[r2SCAN molecular dynamics] rearranged form of amorphous SiO2 with F, one impact of a neutral 15 eV Ar atom, incident along the normal, on a line that passes 0.56 Å from F 1.4 Å below the top and 0.92 Å from Si 2.3 Å below the top, slab at 0 K (remark: not checked against measurements; the total energy wasn't well conserved; one trajectory, not a mean; a learned potential made the glass): reflected Ar kinetic energy = 0.39 eV, kinetic energy of reflected argon normalised to its impact energy (E/E_0) = 2.6 %
[r2SCAN molecular dynamics] Si(100)-(2×1), with one Cl on each dimer atom, one impact of a neutral 50 eV Ar atom, incident along the normal, aimed at a point 0.1 Å from the highest atom, which is Cl, on a line that passes 0.10 Å from Cl 1.9 Å above the top and 0.67 Å from Si at the top, slab at 0 K (remark: not checked against measurements; one trajectory, not a mean): reflected Ar kinetic energy = 0.47 eV, kinetic energy of reflected argon normalised to its impact energy (E/E_0) = 0.9 %, off-normal exit angle of the reflected Ar projectile = 41 °, deflection angle of the reflected Ar from its incoming direction = 139 °
[r2SCAN molecular dynamics] clean (-111) surface of monoclinic HfO2, one impact of a neutral 75 eV Ar atom, incident along the normal, aimed at a point 0.1 Å from the highest Hf atom, on a line that passes 1.69 Å from O at the top and 0.10 Å from Hf 0.9 Å below the top, slab at 0 K (remark: not checked against measurements; the pseudopotentials make the closest collision's repulsion too high; one trajectory, not a mean): reflected Ar kinetic energy = 32.17 eV, kinetic energy of reflected argon normalised to its impact energy (E/E_0) = 42.9 %, off-normal exit angle of the reflected Ar projectile = 9 °, deflection angle of the reflected Ar from its incoming direction = 171 °